Computed values

tricarbonyl(2,3-dimethylbutadiene)ruthenium adsorbed on Ru(0001), with a full layer of H in fcc hollows, coverage 0.99 per nm², intact by r2SCAN+rVV10 → surface preparation energy (distortion to the adsorption geometry) 0.00 eV, adsorbate strain energy (distortion/interaction analysis) 0.01 eV, interaction energy of the deformed adsorbate and surface -0.69 eV, ΔE<sub>c</sub>,nl on adsorption (nonlocal dispersion term) -0.57 eV
the reaction Ni(CH2CHCH2)* + H* → Ni* + CH3CHCH2* on Al/Ni-terminated NiAl(110) by harmonic transition-state theory on r2SCAN+rVV10//rev-vdW-DF2 (remark: the same calculation in rev-vdW-DF2 missed its lab check on barriers; the saddle is only one stage's, and another may be higher; DFT didn't follow the whole path) → log10 k<sub>fwd</sub> (s⁻¹ per site, unit coverages) at 200 °C -2.1, log10 k<sub>fwd</sub> (s⁻¹ per site, unit coverages) at 300 °C 0.3, log10 k<sub>fwd</sub> (s⁻¹ per site, unit coverages) at 400 °C 2.0, log10(k<sub>rev</sub>/s⁻¹) at 300 °C, per site at unit coverages 9.6